First-principles data

Task: estimate the HISS result for F_O in low-density a-InGaZnO₄ (5.24 g/cm³) (at an O site originally bonded to Ga at 1.86 Å, Ga at 1.88 Å, Zn at 2.04 Å, Fermi level at the conduction band minimum, against ½F2 and ½O2) (remark: a learned potential made the glass; not checked against measurements; one site in one model).
Answer: formation energy in charge state +1 -0.40 eV and formation energy in charge state -1 0.34 eV

Q: What does rev-vdW-DF2 give for Cu(cyclo[CCHCHCHCH])(P(CH3)3) adsorbed on Cu(111) (remark: this method missed its lab check)?
A: The formation energy (reference phases: Cu(s), CH₄(g), PH₃(g), H₂(g)) is 6.26 eV.